First-principles data

Formula & Space group & System & Method & Remark & Result \\
\hline
GaN & F-43m & extrinsic stacking fault (ESF) on (111), repeated every 49 Å & r2SCAN meta-GGA & not checked against measurements; a shift away from the gap comes only from the repetition & computed band gap narrowing 0.017 eV; valence band edge relative to the perfect crystal's 0.029 eV; conduction band edge relative to the perfect crystal's 0.012 eV \\
Si & Fd-3m & inclusion of four hexagonally stacked layers on (111), both faces together, repeated every 50 Å & r2SCAN meta-GGA & not checked against measurements; a shift away from the gap comes only from the repetition & computed band gap narrowing 0.093 eV; valence band edge relative to the perfect crystal's 0.134 eV; conduction band edge relative to the perfect crystal's 0.040 eV \\
InSb & F-43m & (110) APB, after sliding sideways from the ideal structure, repeated every 30 Å & TASK on r²SCAN geometries & not checked against measurements & computed band gap narrowing 0.283 eV; valence band edge relative to the perfect crystal's 0.266 eV; conduction band edge relative to the perfect crystal's -0.016 eV \\
C & Fd-3m & intrinsic stacking fault on (111), under 2% compressive biaxial strain in the plane, repeated every 47 Å & r2SCAN meta-GGA & not checked against measurements; a shift away from the gap comes only from the repetition & computed band gap narrowing 0.008 eV; valence band edge relative to the perfect crystal's 0.046 eV; conduction band edge relative to the perfect crystal's 0.038 eV \\
AlN & F-43m & (111) coherent twin boundary, a rotation twin, repeated every 36 Å & HSE06 on r²SCAN geometries & not checked against measurements; a shift away from the gap comes only from the repetition & computed band gap narrowing 0.003 eV; valence band edge relative to the perfect crystal's 0.048 eV; conduction band edge relative to the perfect crystal's 0.045 eV \\
ZnTe & F-43m & (111) intrinsic stacking fault, repeated every 49 Å & r2SCAN meta-GGA & not checked against measurements; a shift away from the gap comes only from the repetition & computed band gap narrowing 0.000 eV; valence band edge relative to the perfect crystal's 0.009 eV; conduction band edge relative to the perfect crystal's 0.008 eV \\
GaSb & F-43m & (111) intrinsic stacking fault, under 2% compressive biaxial strain in the plane, repeated every 50 Å & TASK on r²SCAN geometries & not checked against measurements; a shift away from the gap comes only from the repetition & computed band gap narrowing 0.011 eV; valence band edge relative to the perfect crystal's 0.020 eV; conduction band edge relative to the perfect crystal's 0.009 eV \\
GaP & F-43m & (110) APB, after sliding sideways from the ideal structure, under 3% tensile strain along the plane's normal, counting the work against that constant stress, repeated every 30 Å & r2SCAN meta-GGA & not checked against measurements & computed band gap narrowing 0.446 eV; valence band edge relative to the perfect crystal's 0.285 eV; conduction band edge relative to the perfect crystal's -0.161 eV \\
BAs & F-43m & (111) intrinsic stacking fault, under 2% tensile biaxial strain in the plane, repeated every 47 Å & r2SCAN meta-GGA & not checked against measurements; a shift away from the gap comes only from the repetition & computed band gap narrowing -0.023 eV; valence band edge relative to the perfect crystal's -0.015 eV; conduction band edge relative to the perfect crystal's 0.008 eV \\
ZnS & F-43m & (110) APB, after sliding sideways from the ideal structure, under 3% compressive strain along the plane's normal, counting the work against that constant stress, repeated every 30 Å & r2SCAN meta-GGA & not checked against measurements & computed band gap narrowing 1.543 eV; valence band edge relative to the perfect crystal's 1.075 eV; conduction band edge relative to the perfect crystal's -0.468 eV \\
BeO & P63mc & inversion domain boundary of the type IDB* on (10-10), under 3% compressive strain along the plane's normal, counting the work against that constant stress, repeated every 30 Å & TASK on r²SCAN geometries & not checked against measurements; a shift away from the gap comes only from the repetition & computed band gap narrowing -0.009 eV; valence band edge relative to the perfect crystal's -0.008 eV; conduction band edge relative to the perfect crystal's 0.001 eV \\
CdTe & F-43m & (110) APB, after sliding sideways from the ideal structure, under 2% compressive biaxial strain in the plane, repeated every 31 Å & HSE06 on r²SCAN geometries & not checked against measurements & computed band gap narrowing 0.576 eV; valence band edge relative to the perfect crystal's 0.333 eV; conduction band edge relative to the perfect crystal's -0.243 eV; computed band gap without the fault 1.485 eV \\
ZnO & P6_3mc & (10-10) IDB*, under 2% tensile biaxial strain in the plane, repeated every 30 Å & HSE06 on r²SCAN geometries & not checked against measurements; a shift away from the gap comes only from the repetition & computed band gap narrowing -0.009 eV; valence band edge relative to the perfect crystal's 0.006 eV; conduction band edge relative to the perfect crystal's 0.016 eV \\
Ge & Fd-3m & (111) coherent twin boundary, under 3% compressive strain along the plane's normal, counting the work against that constant stress, repeated every 35 Å & TASK on r²SCAN geometries & not checked against measurements; a shift away from the gap comes only from the repetition & computed band gap narrowing 0.048 eV; valence band edge relative to the perfect crystal's -0.006 eV; conduction band edge relative to the perfect crystal's -0.054 eV \\
BeTe & F-43m & (111) coherent twin boundary, a rotation twin, repeated every 36 Å & r2SCAN meta-GGA & not checked against measurements; a shift away from the gap comes only from the repetition & computed band gap narrowing -0.038 eV; valence band edge relative to the perfect crystal's 0.010 eV; conduction band edge relative to the perfect crystal's 0.048 eV \\
AlSb & F-43m & (111) intrinsic stacking fault, under 2% tensile biaxial strain in the plane, repeated every 49 Å & r2SCAN meta-GGA & not checked against measurements; a shift away from the gap comes only from the repetition & computed band gap narrowing 0.108 eV; valence band edge relative to the perfect crystal's -0.005 eV; conduction band edge relative to the perfect crystal's -0.112 eV \\
GaAs & P63mc & I1 stacking fault on (0001), repeated every 49 Å & TASK on r²SCAN geometries & not checked against measurements; a shift away from the gap comes only from the repetition & computed band gap narrowing -0.003 eV; valence band edge relative to the perfect crystal's -0.005 eV; conduction band edge relative to the perfect crystal's -0.002 eV \\
SiC & F-43m & extrinsic stacking fault on (111), repeated every 48 Å & HSE06 on r²SCAN geometries & a shift away from the gap comes only from the repetition; not converged with the faults' spacing & computed band gap narrowing 0.015 eV; valence band edge relative to the perfect crystal's 0.056 eV; conduction band edge relative to the perfect crystal's 0.041 eV \\
InN & P6_3mc & (10-10) IDB*, under 3% compressive strain along the plane's normal, counting the work against that constant stress, repeated every 30 Å & r2SCAN meta-GGA & not checked against measurements; a shift away from the gap comes only from the repetition & computed band gap narrowing -0.017 eV; valence band edge relative to the perfect crystal's 0.000 eV; conduction band edge relative to the perfect crystal's 0.018 eV \\
ZnSe & F-43m & (110) APB, after sliding sideways from the ideal structure, under 2% tensile biaxial strain in the plane, repeated every 30 Å & HSE06 on r²SCAN geometries & not checked against measurements & computed band gap narrowing 1.009 eV; valence band edge relative to the perfect crystal's 0.801 eV; conduction band edge relative to the perfect crystal's -0.208 eV; computed band gap without the fault 2.164 eV \\
InAs & F-43m & antiphase boundary on (110), after sliding sideways from the ideal structure, under 3% compressive strain along the plane's normal, counting the work against that constant stress, repeated every 30 Å & r2SCAN meta-GGA & not checked against measurements; a shift away from the gap comes only from the repetition; the bands overlap & computed band gap narrowing 0.105 eV; valence band edge relative to the perfect crystal's 0.231 eV; conduction band edge relative to the perfect crystal's 0.127 eV \\
BN & P6_3mc & I1-type BSF on (0001), repeated every 48 Å & TASK on r²SCAN geometries & not checked against measurements; a shift away from the gap comes only from the repetition & computed band gap narrowing -0.050 eV; valence band edge relative to the perfect crystal's -0.002 eV; conduction band edge relative to the perfect crystal's 0.049 eV \\
AlAs & F-43m & (111) intrinsic stacking fault, under 3% compressive strain along the plane's normal, counting the work against that constant stress, repeated every 45 Å & TASK on r²SCAN geometries & not checked against measurements; a shift away from the gap comes only from the repetition & computed band gap narrowing -0.036 eV; valence band edge relative to the perfect crystal's -0.001 eV; conduction band edge relative to the perfect crystal's 0.035 eV \\
AlP & F-43m & (111) coherent twin boundary, a rotation twin, repeated every 35 Å & TASK on r²SCAN geometries & not checked against measurements; a shift away from the gap comes only from the repetition & computed band gap narrowing -0.047 eV; valence band edge relative to the perfect crystal's 0.010 eV; conduction band edge relative to the perfect crystal's 0.057 eV \\